Calculated properties

1. Ga3AlN4 (P-43m), +2.4% biaxial strain in the (001) plane: HSE06 calculated band-gap energy 3.33 eV; vs experiment: Al0.25Ga0.75N (alloy): optical gap = 4.2 eV (film, nanostructure, 10 K, approximate absorption edge, waveguide layer in GaN quantum dot heterostructure, photoluminescence excitation)
2. Ti4NiGaC2 (P-6m2): MS1 calculated band-gap energy 0.00 eV
3. Cu₂Ga₂Se₃Te (C2, no. 5), [100], [010] shear strain component = +2.4%: DD-r2SCANH+SOC calculated band-gap energy 1.12 eV
4. In2AlGaSe4 (P1), +1.6% biaxial strain in the (001) plane: sX-LDA calculated band-gap energy 0.72 eV